Simulation summary

Task: estimate the r2SCAN+U result for VAl2ZnO6 (C2/c).
Answer: effective density of valence states at 300 K 3.7e+20 per cm³, distance to the next valence band of its spin 0.09 eV and distance to the valence top of the other spin 1.38 eV

Q: What does r2SCAN meta-GGA give for HfCuF6 (Fm-3m)?
A: The effective density of valence states at 300 K is 3.8e+20 per cm³, the distance to the next valence band of its spin is 0.85 eV and the distance to the valence top of the other spin is 0.76 eV.

Task: estimate the r2SCAN+U result for URb2Cl6 (C2/m).
Answer: effective density of valence states at 300 K 5.5e+20 per cm³, distance to the next valence band of its spin 0.05 eV and distance to the valence top of the other spin 1.64 eV

Q: What does r2SCAN meta-GGA give for Np3YLi4S8 (R-3m)?
A: The effective density of valence states at 300 K is 9.1e+19 per cm³, the distance to the next valence band of its spin is 0.00 eV and the distance to the valence top of the other spin is 2.19 eV.

Q: What does r2SCAN meta-GGA give for Sr3PuO6 (R-3)?
A: The effective density of valence states at 300 K is 5.4e+20 per cm³, the distance to the next valence band of its spin is 0.01 eV and the distance to the valence top of the other spin is 1.35 eV.

Task: estimate the r2SCAN+U result for NiSb2O6 (P321).
Answer: effective density of valence states at 300 K 6.9e+20 per cm³, distance to the next valence band of its spin 0.00 eV and distance to the valence top of the other spin 0.08 eV

Q: What does r2SCAN meta-GGA give for Ce2P3N7 (C2/c)?
A: The effective density of valence states at 300 K is 5.1e+20 per cm³, the distance to the next valence band of its spin is 0.00 eV and the distance to the valence top of the other spin is 2.14 eV.

Q: What does r2SCAN+U give for MoNa3F7 (Cm)?
A: The effective density of valence states at 300 K is 2e+21 per cm³, the distance to the next valence band of its spin is 0.00 eV and the distance to the valence top of the other spin is 2.13 eV.

Task: estimate the r2SCAN+rVV10 result for C16H7CuN9 (P-1).
Answer: effective density of valence states at 300 K 2.4e+20 per cm³, distance to the next valence band of its spin 0.17 eV and distance to the valence top of the other spin 0.02 eV

Q: What does r2SCAN+rVV10 give for UTl2KCl8 (P2/m)?
A: The effective density of valence states at 300 K is 4.6e+20 per cm³, the distance to the next valence band of its spin is 0.17 eV and the distance to the valence top of the other spin is 0.03 eV.

Q: What does r2SCAN+U give for UK3I2Br6 (C2/m)?
A: The effective density of valence states at 300 K is 6.9e+20 per cm³, the distance to the next valence band of its spin is 0.00 eV and the distance to the valence top of the other spin is 0.01 eV.

Task: estimate the r2SCAN+U result for U3PbO8 (P-1).
Answer: effective density of valence states at 300 K 2e+20 per cm³, distance to the next valence band of its spin 0.18 eV and distance to the valence top of the other spin 1.47 eV

Task: estimate the r2SCAN+rVV10 result for PuCl2F2 (Cmmm).
Answer: effective density of valence states at 300 K 5.8e+20 per cm³, distance to the next valence band of its spin 0.03 eV and distance to the valence top of the other spin 1.03 eV

Q: What does r2SCAN meta-GGA give for NiPbIO6 (P312)?
A: The effective density of valence states at 300 K is 5.5e+19 per cm³, the distance to the next valence band of its spin is 0.46 eV and the distance to the valence top of the other spin is 0.48 eV.

Q: What does r2SCAN meta-GGA give for Na2Pr4O2Cl9 (P21/m)?
A: The effective density of valence states at 300 K is 3.1e+20 per cm³ and the distance to the next valence band of its spin is 0.00 eV.

Task: estimate the r2SCAN meta-GGA result for ZnAgBaF6 (C2).
Answer: effective density of valence states at 300 K 6.6e+20 per cm³, distance to the next valence band of its spin 0.67 eV and distance to the valence top of the other spin 0.20 eV